Ga4NP3 (space group P3m1, trigonal), neutral P antisite on the Ga site (P_Ga) (site 2 of 4), 32-atom supercell, referenced to the pure elements
functional: LDA
remark: doubtful: it includes the strain energy of another functional's geometry
formation energy E_f: 1.17 eV

Zr3PdNiCuAl3 (space group P-6), neutral Al vacancy, 27-atom cell, from the pure elements
functional: rMS-RPBEl
remark: doubtful: it includes the strain energy of another functional's geometry
formation energy E_f: 3.14 eV